DFT results

BiSbO3 [R3m] / HSE06 hybrid DFT / calculated electronic band gap 2.43 eV
cubic Na3SbSe4 [I-43m] / DD-RSH-CAM with spin-orbit coupling / calculated electronic band gap 2.51 eV
KAuTe [P63/mmc] / HSE06+D3 / calculated electronic band gap 0.13 eV
spinel CdIn2S4 / HSE06 hybrid DFT / calculated electronic band gap 2.29 eV [lab value: band gap 2.28 eV (spinel, 300 K, indirect, allowed, optical)]
TlYP2Se6 [P2_1] / r2SCAN+rVV10 / calculated electronic band gap 1.67 eV
LiScIn2F6 [Fm-3m] / an optimally tuned hybrid with spin-orbit coupling / calculated electronic band gap 5.48 eV
MnPtO3 [R3c] / r2SCAN+rVV10 / calculated electronic band gap 0.37 eV
ZrAuGa [F-43m] / r2SCAN meta-GGA / calculated electronic band gap 0.79 eV